Calculated properties

Task: estimate the rVV10 result for a sheet of orthorhombic CuGeO3 (Pmma) (1 layer) (remark: not the ground state; doubtful: the gap is so narrow that the bands may be inverted).
Answer: directionally averaged hole effective mass (harmonic mean) 1.438 m₀

Q: What does DFT (LDA) give for a sheet of CaO4Cl2 (Ccce) (2 layers)?
A: The directionally averaged hole effective mass (harmonic mean) is 3.714 m₀.

Q: What does DFT (LDA) give for Zr6N6TeS2 (P-31m, No. 162) (remark: doubtful: the gap is so narrow that the bands may be inverted)?
A: The directionally averaged hole effective mass (harmonic mean) is 0.426 m₀.

Task: estimate the DFT-PBEsol result for Cs2SeTe2 (Cmc21, No. 36) (remark: doubtful: the gap is so narrow that the bands may be inverted).
Answer: directionally averaged hole effective mass (harmonic mean) 0.250 m₀